Calculated properties

r2SCAN ΔSCF on r2SCAN+rVV10 geometries gives an I atom (bonded to Ti, and to Ni of the surface; one of 2 alike) of intact adsorbed TiI4 on bare NiSi(010), in the setting Pnma, whose b is the shortest axis (coverage 0.89 per nm²) (remark: its lab check passed, but had no case like this; the thin slab distorts; the surface is metastable, as it has a lower form; partly dissociated, with a bond stretched by over 18%; at best metastable, as a reacted form is lower) a core-level I 3d5/2 binding energy (from the Fermi level, calibrated to one measured line) of 619.08 eV.